* gas-phase reaction AlH2(iPr-amd) → AlH2(CH3) + CH3CH(CH3)NCNCH(CH3)CH3, iPr-amd: N,N'-diisopropylacetamidinate: optB88-vdW//PBE0-D3(BJ) (remark: not checked against measurements) reaction enthalpy at 298 K 252.3 kJ/mol
* gas-phase dissociative ionization e⁻ + ZnMe(CH2Ph) → ZnMe⁺ + CH2Ph + 2 e⁻: B2GP-PLYP-D3(BJ)//ωB97X-D3(BJ) (remark: not checked against measurements; spin-contaminated) thermochemical threshold energy at 0 K 9.97 eV
* amorphous 2:1:1 indium-gallium-zinc oxide, O atom (bonded to 2 In, 1 Ga and 1 Zn; 3.95 Å from the defect) at an O vacancy holding one H (charge -1; as H on metal; the missing O was bonded to 1 In, 1 Ga and 2 Zn; nearest metals In at 1.8 Å, Zn at 2.0 Å, Zn at 2.3 Å, Ga at 2.7 Å and Ga at 3.5 Å): r²SCAN (remark: not checked against measurements; a learned potential made the glass; it may ionize in a larger cell; metals trap two of the electrons, and in HSE06 such forms are almost never as stable as charge +1; without the cell's charged background, about 0.2 eV higher per unit of positive charge; with the core hole its sign may differ) initial-state O 1s binding-energy shift (relative to its element's mean in the defect-free film) 0.12 eV, initial-state O 1s binding-energy shift (relative to the same atom without the defect) -0.01 eV
* one W atom on free-standing pristine graphene, at 4% biaxial tension: rev-vdW-DF2 on r2SCAN+rVV10 geometries (remark: the same calculation in r2SCAN+rVV10 missed its lab check) binding energy (at its deepest site, against the free atom, positive if bound) 0.95 eV, energy relative to the free atom (at the transition state for passing through) 2.24 eV